Simulation summary

Formula  Space group  Theory  Formation energy from the elements [eV per atom]
FeTiSb₄  I422  PBE  -0.12